DFT results

Calculations on N_O with added F near the a-SiO2/a-InGaZnO4 interface (3.0 Å from interface 1 on the amorphous InGaZnO4 side) with HSE06 (remark: one site in one model; one charge is only metastable; the glass itself may hold the carrier; includes a wider rearrangement of the stack; its depth differs with its charge; this method missed its lab check) yield a transition level above valence band of amorphous InGaZnO4 (0/-1) of 2.91 eV.